Formula	Case	Theory	Remark	Result
regular network O atom close to the interface of amorphous Al₂O₃ on amorphous InGa₃Zn₂O₈	1.6 Å into the amorphous InGa3Zn2O8 from interface 2, total charge +1, reaction: O-H → H on another O, sought towards the channel's middle	r2SCAN meta-GGA	one path at one site in one model; the products have a lower arrangement; not checked against measurements	reverse energy barrier 0.03 eV; reaction energy 0.55 eV
amorphous InGaZnO₄ with 6.9 OH groups/nm²	Cl atom (in Cl4Si2; bonded to Si; one of 4 alike) of the adsorbed product of the step O-H* + O-Si(SiCl3)Cl2* → (O)2Si(SiCl3)Cl* + HCl (earlier: Si2Cl6 binds at O-H and loses Cl as HCl; SiCl3 = trichlorosilyl), 0.86 nm⁻² coverage	r2SCAN ΔSCF on r2SCAN+rVV10 geometries	its lab check passed, but had no case like this; one small patch, and a learned potential made the glass; the surface is metastable, as it has a lower form; the product may have lower forms	Cl 2p3/2 binding energy (referenced to the vacuum level of the adsorbate-free surface, calibrated to one measured line) 205.22 eV